GeSe (Cmc21), on the lattice of SiSe; TASK; computed band-gap energy: 0.68 eV; vs measured: unstrained GeSe (orthorhombic): band gap = 1.2 eV (approximate value)
Ca2In2O5 (No. 121); LDA; ε∞ (isotropic average): 4.394; directionally averaged long-wavelength refractive index: 2.096; optical birefringence (extraordinary minus ordinary): 0.057
Ti2NbIn (No. 123); r2SCAN; cell parameter a: 3.365 Å; c lattice constant: 6.467 Å; ρ: 6.882 g/cm³; average nearest-neighbor distance: 2.836 Å
Sr2Cu2SSeF2 (P4mm); SevenNet-l3i5 (machine-learned potential) (remark: without LO-TO splitting); ω_max(Γ): 293 cm^-1
Cs3Au2Br (No. 71); PET-OMat-S (machine-learned potential); softest optical mode frequency at q = 0 (negative if unstable): 25.71 cm^-1
CrAu4 (No. 12), biaxially strained by +1.5% in the (001) plane; PBEsol; maximum distance from Cr to its first-shell neighbors: 2.896 Å; εzz (z normal to the (001) plane): -1.840 %
CuInTe2 (No. 160); HSE06; DOS near EF (about ±0.2 eV): 0.025 states/eV per atom
Li3NbO4 (No. 139), +1.5% biaxial strain in (110), no Poisson relaxation; vdW-DF2; strain energy: 2.542 meV atom⁻¹; average in-plane normal stress (+ tensile, − compressive): 3.223 GPa